Computed values

low-density amorphous structure of InGaZnO4 at 4.75 grams per cubic centimetre, O atom (bonded to 2 In and 1 Ga; 2.86 Å from the defect) at an O vacancy holding one H (charge -1; as H on metal; the missing O was bonded to 2 In and 1 Ga; nearest metals Ga at 1.9 Å, In at 2.0 Å, In at 3.1 Å, Zn at 3.1 Å and In at 3.8 Å)
functional: r²SCAN
remark: not checked against measurements; a learned potential made the glass; it may ionize in a larger cell; metals trap two of the electrons, and in HSE06 such forms are almost never as stable as charge +1; without the cell's charged background, about 0.2 eV higher per unit of positive charge; with the core hole its sign may differ
initial-state O 1s core-level binding energy shift relative to the O average in the defect-free film: 0.24 eV
defect-induced initial-state shift in the O 1s binding energy of the same atom: 0.06 eV